Calculated properties

| Crystal | Symmetry | Method | Remark | Result | observed |
|---|---|---|---|---|---|
| Rb2TeO4 | I4/mmm | r2SCAN meta-GGA | doubtful: two programs disagree under PBEsol | calculated smallest direct gap 2.580 eV | - |
| cubic CaSc₂O₄ | Fd3̄m | mBJ | - | electron effective mass 1.13 electron masses | - |
| cubic Ge₃Si₅ | P4̄3m | PET-OMAD-S (machine-learned potential) | - | volume 20.9 Å³ per atom | - |
| orthorhombic Nb₂TiMo | Cmm2 | DFT (PBEsol) | - | phonon-limited resistivity at 300 K 33.6 μΩ cm | - |
| NiAs-type BaO | - | SG4 | - | static dielectric constant 27.6 | BaO (Fm-3m): static permittivity = 34 (298 K) |
| Mg2HgSSe2 | P3m1 | DFT (PBEsol) | - | bulk modulus 51 GPa | - |
| Zr2SSe2Te | Cm | HSE06+D3(BJ) | - | lowest optical phonon at the zone centre (negative if imaginary) 67.63 cm⁻¹ | - |
| Au3NbSeS2Te | Cm | HISS | - | volume 27.6 Å³ per atom | - |